First-principles data

| Compound | Space group | Case | Method | Remark | Result |
|---|---|---|---|---|---|
| Zr₂N₂Po | P3̄m1 | - | r2SCAN+rVV10 | - | bulk modulus 132 GPa |
| Al2Si2Te7 | C2 | - | r²SCAN | - | shear modulus 12 GPa; Young's modulus 31 GPa |
| SiSbH | P3̄m1 | - | r2SCAN+D4 | - | energy of formation 0.14 eV/atom |
| Ni₂Zn₂Ge | P3̄m1 | (011̄1) face, treated as non-magnetic | r²SCAN | - | work function 4.48 eV |
| In₃SeS₄ | Cm | - | r²SCAN | - | net moment 0.00 μB/atom |
| TiCo5 | P4/mmm | - | r²SCAN | - | energy of formation -0.10 eV/atom |
| RaAg₂GeS₄ | I4̄2m | - | HSE | - | energy of formation -0.88 eV/atom |
| Y3Ni2RhSb3 | Imm2 | (001) surface, no spin | r²SCAN | - | surface energy 1.18 J/m2 |
| Ti₂TaNbC₄ | R3̄m | - | r²SCAN | - | net moment 0.00 μB/atom |
| BaLaSiO₃N | Pnma | - | r²SCAN | - | volume 14.5 Å³/atom |
| low-temperature Co₃Sn₂ | - | - | r²SCAN | - | density 8.98 g/cm³; energy above competing phases 96 meV/atom; cohesive energy 4.04 eV/atom; states at Fermi level 0.63 per eV per atom |
| B₆O₃N₄ | P6̄2m | - | a fit to the RPA's screening (on r2SCAN's bands) | - | inverse range of the screening 1.34 Å⁻¹ |
| Ti₈Ta₄PtAu₁₁C₈ | R3̄m | - | r²SCAN | - | volume 14.2 Å³/atom |
| WO₂(SeO₄) | P2₁/c | - | HSE06+D3 | - | calculated least direct gap 4.05 eV; calculated band gap with spin-orbit coupling 4.03 eV; density 5.32 g/cm³; energy above competing phases 86 meV/atom |
| Er6IrI10 | P-1 | (010) surface | RPBE | relaxed again to a b axis 7% longer than its try's | adsorption energy of H by RPBE -0.49 eV |
| Cd₂I₂BrCl | Cmc2₁ | - | HSE | - | calculated least direct gap 3.14 eV; calculated band gap with spin-orbit coupling 3.07 eV; density 3.91 g/cm³; energy above competing phases 27 meV/atom |